Calculated properties

| formula | symmetry | case | method | remark | result |
|---|---|---|---|---|---|
| Si (elemental silicon) | Fd-3m | substitutional N on the Si site at the interstitial-type Frank partial dislocation, Burgers vector 1/3⟨111⟩, line along ⟨110⟩, fault plane (111), core structure: 5/7 ring, with every atom fourfold, one defect per 15.4 Å of line | r2SCAN | this method missed its lab check | segregation energy to the dislocation with EF at VBM + 0.16 eV, sign chosen so that positive means attraction 2.43 eV; segregation energy to the dislocation with EF at VBM + 0.42 eV, sign chosen so that positive means attraction 2.43 eV |
| SiC | P63mc | Ni on Si's site at the Si core of the basal 90° Shockley partial, 4H polytype, Burgers vector 1/3⟨1-100⟩, line along ⟨11-20⟩, glide plane (0001), core structure: glide set, with the double-period reconstruction, one defect per 12.3 Å of line | r2SCAN | this method missed its lab check in Si | segregation energy to the dislocation with EF at VBM + 0.48 eV, sign chosen so that positive means attraction 2.74 eV; segregation energy to the dislocation with EF at VBM + 2.4 eV, sign chosen so that positive means attraction 1.67 eV |